DFT results

Compound & System & Theory & Remark & Result \\
\hline
dried amorphous SiO2, with strained, exposed Si and 1.4 free OH per nm² & reaction O-H* + Ru(tmm)(CO)3 → O-Ru(CO)3(tmm·H)* (Ru(tmm)(CO)3 = tricarbonyl(trimethylenemethane)ruthenium) at a full inhibitor layer of (dimethylamino)trimethylsilane (bound by SiMe3(NMe2) → SiC3H9* + C2H6N*; 0.7 per nm²), 1.45 nm² cell, gas at 10 Pa & transition-state theory on rev-vdW-DF2//r²SCAN+rVV10 & not checked against measurements; one patch of a glass that a learned potential made; the product can fall back, so it assumes a further step that takes 1 s; the slab has a lower form; with estimated vibrations & log10 of net reaction events per site per second at 150 °C, disregarding competing reactions -7.5; log10 of net reaction events per site per second at 250 °C, disregarding competing reactions -8.4; log10 of net reaction events per site per second at 350 °C, disregarding competing reactions -9.2 \\
amorphous HfO2 with 6.7 OH per nm² & trichloro(cyclopentadienyl)hafnium adsorbed on a full inhibitor layer of acetic acid (bound by AcOH + OH* → C2H3O2* + H2O; 6.7 per nm²), less one molecule per cell,, 1.19 nm² cell & optB88-vdW//r²SCAN+rVV10 & not checked against measurements; includes a rearrangement of the surface; one patch of a glass that a learned potential made & adsorption energy for molecular (undissociated) adsorption, negative if favorable -1.22 eV \\
clean (110) facet of W & H2 adsorbed on a full inhibitor layer of butyl(dimethylamino)dimethylsilane (bound by SiMe2(nBu)(NMe2) → SiC8H20N* + ½ H2; 2.0 per nm²), lateral cell area: 1.48 nm² & r²SCAN+rVV10 & - & Δμz of the cell on adsorption, with z along the outward normal and positive meaning positive end outward 0.01 e Å; ΔΦ -0.02 eV; zero-point correction to the adsorption energy, ΔE_ZPE 0.01 eV; harmonic adsorption entropy at 250 °C and 1 bar -41 J/(mol K) \\
bare TiN(100) surface & reaction AlHMe2 → C2H6Al* + H* (by C-H scission, on the surface's metal atoms; AlHMe2 = hydridodimethylaluminium) at a full inhibitor layer of butanethiol (bound by BuSH → C4H9S* + ½ H2; 5.6 per nm²), less one molecule per cell,, 1.78 nm² slab cell, gas phase at 10 Pa & transition-state theory on optB88-vdW//r²SCAN+rVV10 & not checked against measurements; assumes that the H is carried off; from a constrained structure, not a true saddle; other bonds change too; the inhibitors move aside, over an unknown barrier; the reference layer relaxed to a lower form; with estimated vibrations & log10 of net reaction events per site per second at 150 °C, disregarding competing reactions -4.4; log10 of net reaction events per site per second at 250 °C, disregarding competing reactions -4.0; log10 of net reaction events per site per second at 350 °C, disregarding competing reactions -3.8 \\
bare Ru(0001) & reaction AlEt3 → AlEt2* + Et* (AlEt3 = triethylaluminium) at a full inhibitor layer of butanethiol (bound by BuSH → C4H9S* + ½ H2; 5.7 per nm²), 1.57 nm² cell, gas at 10 Pa & transition-state theory on optB88-vdW//r²SCAN+rVV10 & not checked against measurements; from a constrained structure, not a true saddle; the final products' energy is unknown; the inhibitors move aside, over an unknown barrier; with estimated vibrations & log10 of net reaction events per site per second at 150 °C, disregarding competing reactions -40.9; log10 of net reaction events per site per second at 250 °C, disregarding competing reactions -33.6; log10 of net reaction events per site per second at 350 °C, disregarding competing reactions -28.6 \\
clean (111) facet of Cu & reaction HfI4 → HfI3* + I* at a full inhibitor layer of acetic acid (bound by AcOH → C2H3O2* + ½ H2; 6.7 per nm²), less one molecule per cell,, 1.48 nm² slab cell, gas phase at 10 Pa & transition-state theory on optB88-vdW//r²SCAN+rVV10 & not checked against measurements; from a constrained structure, not a true saddle; the inhibitors move aside, over an unknown barrier; the top may be a constrained point on the way into the layer; with estimated vibrations & log10 k_fwd (k_fwd in s⁻¹, adsorbed reactant) at 250 °C 5.0; base-10 logarithm of the reverse rate coefficient in s⁻¹ at 250 °C -12.1; log10 of the reaction probability at 250 °C -5.8 \\